* 4H-silicon carbide (P63mc, No. 186), Be_Si defect, 4H, hexagonal silicon site, -2 charge state, electron-phonon scattering neglected, isotropic average: HSE06 (partly with r²SCAN force constants) + T-matrix and Boltzmann transport (remark: the same calculation in r2SCAN missed its lab check on dopants that give free carriers; the defect's scattering is probably a little low; the change in the bonds probably reaches beyond the atoms calculated) lattice thermal conductivity at room temperature for a defect concentration of 1 × 10¹⁷ cm⁻³ 471 W/m·K, κL at room temperature with 1 × 10¹⁸ defects/cm³ 470 W/m·K, lattice heat conductivity for 1 × 10¹⁹ defects per cubic centimeter at room temperature 455 W/m·K, phonon thermal conductivity at room temperature and a defect density of 1 × 10²⁰ cm⁻³ 366 W/m·K, phonon heat conductivity for 1 × 10²¹ defects per cubic centimeter at room temperature 191 W/m·K
* boron nitride (F-43m, No. 216), Al_B defect, electrically neutral, 1x10^20 defects/cc: PBEsol (partly with r²SCAN force constants) + T-matrix and Boltzmann transport (remark: the same calculation in r2SCAN missed its lab check) phonon thermal conductivity at room temperature with the defect's mass mismatch but unchanged force constants 568 W/m·K, κ_lat at room temperature with the defect modeled as a pure force-constant perturbation 570 W/m·K
* cubic BAs (F-43m), Cr on B's site, charge +1, 2 unpaired electrons, no free-carrier scattering: r²SCAN + T-matrix and Boltzmann transport (remark: this method missed its lab check on dopants that give free carriers; leaves out scattering by the defect's spin or reorientation) lattice thermal conductivity at room temperature for a defect concentration of 1 × 10¹⁷ cm⁻³ 1410 W/m·K, κL at room temperature with 1 × 10¹⁸ defects/cm³ 1140 W/m·K, lattice heat conductivity for 1 × 10¹⁹ defects per cubic centimeter at room temperature 478 W/m·K, phonon thermal conductivity at room temperature and a defect density of 1 × 10²⁰ cm⁻³ 127 W/m·K
* indium gallium zinc oxide (R3m, No. 160), P_Ga defect, ordered cell, q = +2, no phonon-electron scattering, isotropic average: r²SCAN + T-matrix and Boltzmann transport (remark: this method missed its lab check on dopants that give free carriers; the defect's scattering is probably a little low; the real, disordered material conducts heat much less well) lattice thermal conductivity at room temperature for a defect concentration of 1 × 10¹⁷ cm⁻³ 24.8 W/m·K, κL at room temperature with 1 × 10¹⁸ defects/cm³ 24.7 W/m·K, lattice heat conductivity for 1 × 10¹⁹ defects per cubic centimeter at room temperature 24.3 W/m·K, phonon thermal conductivity at room temperature and a defect density of 1 × 10²⁰ cm⁻³ 21.2 W/m·K, phonon heat conductivity for 1 × 10²¹ defects per cubic centimeter at room temperature 13.1 W/m·K
* aluminum arsenide, Se_As defect, defect charge +1, carrier-phonon scattering not included: r²SCAN + T-matrix and Boltzmann transport (remark: this method missed its lab check on dopants that give free carriers; the defect's scattering is probably a little low; the change in the bonds probably reaches beyond the atoms calculated) lattice thermal conductivity at room temperature for a defect concentration of 1 × 10¹⁷ cm⁻³ 101 W/m·K, κL at room temperature with 1 × 10¹⁸ defects/cm³ 100 W/m·K, lattice heat conductivity for 1 × 10¹⁹ defects per cubic centimeter at room temperature 98.9 W/m·K, phonon thermal conductivity at room temperature and a defect density of 1 × 10²⁰ cm⁻³ 87.8 W/m·K, phonon heat conductivity for 1 × 10²¹ defects per cubic centimeter at room temperature 52.9 W/m·K
* rutile SnO2 (P42/mnm), Au on Sn's site, charge +1, no free-carrier scattering, averaged over directions: PBEsol (partly with r²SCAN force constants) + T-matrix and Boltzmann transport (remark: the same calculation in r2SCAN missed its lab check on dopants that give free carriers; the defect's scattering is probably a little low) lattice thermal conductivity at room temperature for a defect concentration of 1 × 10¹⁷ cm⁻³ 38.4 W/m·K, κL at room temperature with 1 × 10¹⁸ defects/cm³ 38.3 W/m·K, lattice heat conductivity for 1 × 10¹⁹ defects per cubic centimeter at room temperature 37.6 W/m·K, phonon thermal conductivity at room temperature and a defect density of 1 × 10²⁰ cm⁻³ 32.2 W/m·K, phonon heat conductivity for 1 × 10²¹ defects per cubic centimeter at room temperature 17.5 W/m·K
* zinc-blende GaSb (F-43m), C on Ga's site, charge +1, no free-carrier scattering, 1e20 defects/cm³: HSE06 (partly with r²SCAN force constants) + T-matrix and Boltzmann transport (remark: the same calculation in r2SCAN missed its lab check on dopants that give free carriers) phonon thermal conductivity at room temperature with the defect's mass mismatch but unchanged force constants 35.2 W/m·K
* germanium, Li_Ge defect, q = -1, 2S = 2, no scattering by free electrons or holes: HSE06 (partly with r²SCAN force constants) + T-matrix and Boltzmann transport (remark: the same calculation in r2SCAN missed its lab check on dopants that give free carriers; leaves out scattering by the defect's spin or reorientation; rough, as it's largely extrapolated to long waves; rough, as its electronic state depends on the k-points; rough, as an atom is too loosely held to be harmonic) phonon heat conductivity for 1 × 10²¹ defects per cubic centimeter at room temperature 7.86 W/m·K